DFT results

[HSE06] CsAgPbF₆ (P312): calculated electronic band gap = 3.09 eV
[HSE06] Na₂CeNpN₄ (P2/m): calculated electronic band gap = 2.17 eV
[r²SCAN] CaIrAl (Pnma): calculated electronic band gap = 0.00 eV
[HSE06] HfCrGa₂ (Pnma): calculated electronic band gap = 0.00 eV
[HSE06] C₂H₇N₁₁ (P1̄): calculated electronic band gap = 4.74 eV
[r2SCAN+rVV10] C₇H₉N₂O₄P (P1̄): calculated electronic band gap = 3.79 eV
[HSE06] germania (GeO₂) (R32): calculated electronic band gap = 5.39 eV; vs experimental value: GeO2 (amorphous): optical gap 5.63 eV
[HSE06] C₃₂H₂₈Ag₂F₂N₂O₄ (P1̄): calculated electronic band gap = 3.63 eV